* wurtzite ZnO alloyed with Na and Sc at 8.33% and 8.33% of the cation sites, respectively, zero pressure, single Zn40Na4Sc4O48 SQS realization, uniform (no nucleation or domain walls) switching through the layered hexagonal structure: HSE06 on r2SCAN+rVV10 geometries calculated electronic band gap (at the transition state) 2.8 eV
* (Zn, F) co-doped anatase TiO2 (1 Zn_Ti + 2 F_O in 16 f.u.), stress-free P-4m2 cell, most stable atomic arrangement found: HSE06 on r2SCAN+rVV10 geometries (remark: not checked against measurements) calculated electronic band gap 3.6 eV
* P42/nmc tetragonal HfO2 containing 6.25% strontium and 6.25% tungsten on the metal sites, σ = 0, single SQS configuration, Hf28Sr2W2O64: HSE06 on r2SCAN+rVV10 geometries (remark: not checked against measurements; the tetragonal cell is distorted, and is tetragonal only on average) calculated electronic band gap (counting any defect levels) 4.2 eV
* P21/c ZrO2, pinned to the (101) surface mesh of the polar phase at +1% biaxial strain, own lowest-energy film orientation: DFT (LDA) (remark: not checked against measurements) calculated electronic band gap 3.9 eV
* Pr:ZrO2 in the antipolar Pbca phase, 18.8 cation% Pr, with compensating V_O on 4.69% of O sites, σ = 0, single SQS configuration, Zr26Pr6O61: r2SCAN+rVV10 (remark: not checked against measurements; 4f levels left out) calculated electronic band gap (counting any defect levels) 4.0 eV
* strontium-doped antipolar orthorhombic Pbca HfO2 with 6.25% of cation sites taken by Sr, 3.12% of O sites vacant for charge compensation and dopants filling consecutive adjacent cation planes normal to the polar-phase c axis, no external stress, supercell composition Hf30Sr2O62: DFT-r2SCAN (remark: not checked against measurements) calculated electronic band gap (counting any defect levels) 4.5 eV
* zinc blende ZnO doped with In on 12.5% of cation sites, charge-compensated by cation vacancies on 6.25% of cation sites, σ = 0, single SQS configuration, Zn39In6O48: DFT-r2SCAN (remark: the same calculation in HSE06 missed its lab check) calculated electronic band gap (counting any defect levels) 0.8 eV
* monoclinic (P21/c) HfO2 with Sc on 12.5% of the cation sites and W on 6.25% of the cation sites, stress-free, one quasi-random Hf26Sc4W2O64 cell: HSE06 on r2SCAN+rVV10 geometries (remark: not checked against measurements) calculated electronic band gap (counting any defect levels) 3.7 eV